First-principles data

| Crystal | Space group | Functional | Magnitude of the Ga quadrupole coupling constant [MHz] | Highest zero-field quadrupole resonance frequency of the Ga nuclei [MHz] |
|---|---|---|---|---|
| orthorhombic La2Ni9Ga | No. 65 | DFT-r2SCAN | 30.3 | 16.5 |